At the r2SCAN level, Cd2 Hg1 Se4 Zn1 (space group Cm, no. 8) shows a hole conductivity effective mass (directional harmonic mean) of 0.457 mₑ.
According to PBE, alpha-sodium vanadium trioxide (space group C2/c, no. 15) (+2% equibiaxial strain in (001)) (remark: doubtful) has a hole conductivity effective mass (directional harmonic mean) of 6.707 mₑ.
At the PBE+D3(BJ) level, Mg1 S3 Se1 Zn3 (space group R3m, no. 160) (under uniaxial strain of +1.5% in the [1-100] direction) shows a hole conductivity effective mass (directional harmonic mean) of 0.391 mₑ.
According to SCAN, Al1 B1 P2 (space group P3m1, no. 156) (+2% equibiaxial strain in (0001)) has a hole conductivity effective mass (directional harmonic mean) of 0.422 mₑ.
According to revPBE, Tl2N2O3S3 (space group Pm) has a hole conductivity effective mass (directional harmonic mean) of 1.613 mₑ.
At the r2SCAN level, Hf1 La1 N1 O2 (space group Imma, no. 74) shows a hole conductivity effective mass (directional harmonic mean) of 0.526 mₑ and a relative energy vs. the Pmma polymorph of -67.98 meV per atom.
At the rev-vdW-DF2 level, HfPtS4 (space group P2/m) (+1.5% biaxial strain in the (100) plane) (remark: doubtful) shows a hole conductivity effective mass (directional harmonic mean) of 0.770 mₑ.
At the PBEsol level, Cd1 Mg1 Se4 Zn2 (space group P-42m, no. 111) (+2.4% equibiaxial strain in (110)) shows a hole conductivity effective mass (directional harmonic mean) of 0.240 mₑ.
At the SCAN level, Hf3TiO8 (space group Amm2) (remark: doubtful) shows a hole conductivity effective mass (directional harmonic mean) of 1.609 mₑ.
At the PBE level, Ge1 N4 O2 Si1 Ti2 (space group P1, no. 1) (-0.5% equibiaxial strain in (001)) shows a hole conductivity effective mass (directional harmonic mean) of 1.849 mₑ.
At the PBE level, a nanosheet of Ge1 S1 Se1 (keeping the SnSSe lattice) (remark: doubtful) shows a hole conductivity effective mass (directional harmonic mean) of 1.615 mₑ.
At the PBE level, θ-Al2O3 (space group C2/m) (-1% uniaxial strain along [001]) shows a hole conductivity effective mass (directional harmonic mean) of 3.917 mₑ, an elastic strain energy of 0.840 meV per atom and a uniaxial stress (tension positive) of -2.745 GPa.
According to r2SCAN, cubic barium metastannate (space group Pm-3m, no. 221) (remark: doubtful) has a hole conductivity effective mass (directional harmonic mean) of 1.033 mₑ.
According to PBEsol+D3, Cd1 Se2 Te2 Zn3 (space group P-4m2, no. 115) has a hole conductivity effective mass (directional harmonic mean) of 0.153 mₑ.
At the PBE level, a nanosheet of Mo2 S1 Se3 Te4 W2 (in-plane εxx = εyy = +1.5%) shows a hole conductivity effective mass (directional harmonic mean) of 6.727 mₑ, an elastic strain energy of 5.312 meV per atom and a mean in-plane 2D stress (positive = tensile) of 1.707 N/m.
At the PBEsol level, Sn2HfZrO6 (space group Fm-3m) shows a hole conductivity effective mass (directional harmonic mean) of 0.376 mₑ.